{"compound": "Ni2RhTa", "space_group": "No. 38", "method": "r²SCAN", "average Bader volume of Ta [Å3]": 12.5, "average Bader volume of Ni [Å3]": 11.8, "average Bader volume of Rh [Å3]": 15.4}
{"compound": "B12Sc", "space_group": "No. 225", "method": "r²SCAN", "average Bader volume of Sc [Å3]": 9.7, "average Bader volume of B [Å3]": 7.6}
{"compound": "Au5Ba2Zn5", "space_group": "No. 38", "method": "r²SCAN", "average Bader volume of Ba [Å3]": 26.4, "average Bader volume of Au [Å3]": 25.7, "average Bader volume of Zn [Å3]": 14.4}
{"compound": "AsCHf2", "space_group": "No. 194", "method": "r²SCAN", "average Bader volume of Hf [Å3]": 12.6, "average Bader volume of C [Å3]": 15.2, "average Bader volume of As [Å3]": 23.1}
{"compound": "Bi2O12Sm2Ti3", "space_group": "No. 139", "method": "r²SCAN", "average Bader volume of Sm [Å3]": 15.0, "average Bader volume of Bi [Å3]": 18.6, "average Bader volume of Ti [Å3]": 6.7, "average Bader volume of O [Å3]": 12.3}
{"compound": "GeLiNaSe3", "space_group": "No. 63", "method": "r2SCAN+rVV10", "average Bader volume of Na [Å3]": 10.2, "average Bader volume of Li [Å3]": 3.9, "average Bader volume of Ge [Å3]": 15.2, "average Bader volume of Se [Å3]": 36.8}
{"compound": "Au4Cd2La", "space_group": "No. 139", "method": "r²SCAN", "average Bader volume of La [Å3]": 21.1, "average Bader volume of Au [Å3]": 22.7, "average Bader volume of Cd [Å3]": 16.8}
{"compound": "Ba2MgSn7", "space_group": "No. 115", "method": "r²SCAN", "average Bader volume of Ba [Å3]": 32.0, "average Bader volume of Mg [Å3]": 10.3, "average Bader volume of Sn [Å3]": 36.1}
{"compound": "Fe2NiPt6", "space_group": "No. 69", "method": "r²SCAN", "average Bader volume of Fe [Å3]": 9.3, "average Bader volume of Ni [Å3]": 10.0, "average Bader volume of Pt [Å3]": 16.6}
{"compound": "LiPb2S4Sb", "space_group": "No. 74", "method": "r²SCAN", "average Bader volume of Li [Å3]": 4.1, "average Bader volume of Pb [Å3]": 23.9, "average Bader volume of Sb [Å3]": 20.5, "average Bader volume of S [Å3]": 28.7}
{"compound": "O7Tm2V2", "space_group": "No. 227", "method": "r2SCAN+U", "average Bader volume of Tm [Å3]": 11.8, "average Bader volume of V [Å3]": 6.9, "average Bader volume of O [Å3]": 12.0}
{"compound": "NbFe3", "space_group": "R-3m", "method": "r²SCAN", "average Bader volume of Nb [Å3]": 15.1, "average Bader volume of Fe [Å3]": 12.7}